LaYAl2O6 (lanthanum yttrium aluminum oxide) (I-42m) by PBEsol → formation enthalpy -3.40 eV/atom
Cd4S2SeTe (P3m1) by PBE → formation enthalpy -0.55 eV/atom
intermetallic Fe2Co3Ni3 (P-4m2) by PBE → formation enthalpy -0.05 eV/atom
Cd5Se2Te3 (Cm) by SevenNet-0 (machine-learned potential) → formation enthalpy -0.54 eV/atom
Lu4Bi3P (Pm-3m) by PBEsol → formation enthalpy -0.85 eV/atom
Y2Sc2BN5 (I4/mmm) by PBE → formation enthalpy -1.15 eV/atom
Cs2MgNiF6 (cesium magnesium nickel fluoride) (P4/mmm) by PBE+U → formation enthalpy -3.01 eV/atom
PtNiSi3 (platinum nickel silicide) (Pnma) by PBE → formation enthalpy -0.38 eV/atom
PbAs2CSe5 (P3m1) by rev-vdW-DF2 → formation enthalpy 0.34 eV/atom
PtNi3Ge4 (platinum nickel germanide) (Pm) by PBEsol → formation enthalpy -0.40 eV/atom
intermetallic Ti2VMn2Zn3 (Amm2) by PBEsol (remark: doubtful) → formation enthalpy -0.06 eV/atom
intermetallic Ag3In (Cmmm) by r2SCAN (remark: doubtful: it includes the strain energy of another functional's geometry) → formation enthalpy 0.08 eV/atom
HfPd4Te5Se5 (P3m1) by LDA (remark: doubtful: it includes the strain energy of another functional's geometry) → formation enthalpy -0.39 eV/atom
α-GaAsO4 by PBE+D3(BJ) (remark: doubtful: it includes the strain energy of another functional's geometry) → formation enthalpy -1.40 eV/atom [experimental value: formation enthalpy -1.739 eV/atom (298 K)]
Li2MnFeO4 (lithium manganese iron oxide) (P2) by PBEsol → formation enthalpy -1.76 eV/atom
Y3Sc4N7 (yttrium scandium nitride) (R-3m), R-3m configuration, 43% heteroatomic pairs by optB88-vdW (remark: doubtful: it includes the strain energy of another functional's geometry) → formation enthalpy -2.12 eV/atom